{"compound": "CdNbNi2", "space_group": "P4/mmm, #123", "system": "on the lattice of CdNbPt2", "method": "r2SCAN", "mean distance to the nearest neighbour [Å]": 2.770, "mean distance from the Ni site to its 12 nearest neighbours [Å]": 2.867}
{"compound": "Sc4Te3SeS3", "space_group": "C2", "method": "HSE06", "theoretical band gap [eV]": 1.65}
{"compound": "AlBN2", "space_group": "Pc, #7", "system": "+1.5% uniaxial strain along [001]", "method": "rev-vdW-DF2", "energy relative to the unstrained cell [meV/atom]": 3.098, "uniaxial stress, positive in tension [GPa]": 7.373}
{"compound": "HIOTh", "space_group": "R-3m, #166", "method": "r2SCAN+D3(BJ)", "volume [Å³/atom]": 19.8}